First-principles data

atomic P on the Rh(100) surface, 1.7 P atoms/nm², most stable site
functional: rev-vdW-DF2
height of P relative to the top atomic plane of the clean surface: 1.28 Å
shortest d(P–Rh): 2.30 Å
P Bader charge: 0.11 e

P* on Pd(111), phosphorus in the energetically favored site, area density 1.7 nm⁻²
functional: rev-vdW-DF2
height of P relative to the top atomic plane of the clean surface: 1.53 Å
shortest d(P–Pd): 2.22 Å
P Bader charge: 0.38 e

subsurface interstitial P under the Al/Ni-terminated NiAl(110) surface, 1.4 P atoms/nm², most stable site 2.15 to 4.3 Å deep
functional: rev-vdW-DF2
remark: a host atom moved far off its site; metastable, as a structure with a displaced host atom lies lower
height of P relative to the top atomic plane of the clean surface: -2.86 Å
shortest d(P–Ni): 2.14 Å
shortest d(P–Al): 2.22 Å
P Bader charge: -1.25 e